Calculated properties

1. interstitial H in a-InGaZnO4 at a reduced density of 5.53 g/cm³, 168-atom sample no. 8: HSE06 (relaxed in HSE06) + transition-state theory with r2SCAN prefactors (remark: a learned potential made the glass; the activation energy is too high, to judge by measurements) base-10 logarithm of the defect diffusivity in cm²/s at 100 °C in the +1 charge state -18.8, base-10 logarithm of the defect diffusivity in cm²/s at 200 °C in the +1 charge state -15.0, base-10 logarithm of the defect diffusivity in cm²/s at 300 °C in the +1 charge state -12.6, base-10 logarithm of the defect diffusivity in cm²/s at 400 °C in the +1 charge state -10.9
2. amorphous indium hafnium zinc oxide (In:Hf:Zn = 3:1:2 in atomic ratio) with interstitial hydrogen, 145-atom sample no. 4: HISS + transition-state theory with r2SCAN prefactors (remark: a learned potential made the glass; the activation energy is too high, to judge by measurements on In-Ga-Zn oxides) base-10 logarithm of the defect diffusivity in cm²/s at 100 °C in the +1 charge state -18.1, base-10 logarithm of the defect diffusivity in cm²/s at 200 °C in the +1 charge state -14.6, base-10 logarithm of the defect diffusivity in cm²/s at 300 °C in the +1 charge state -12.3, base-10 logarithm of the defect diffusivity in cm²/s at 400 °C in the +1 charge state -10.7